First-principles data

According to DFT (PBEsol), LuReNiAl in F-43m has an electronic density of states near the Fermi level (within about 0.2 eV) of 0.798 states/eV per atom.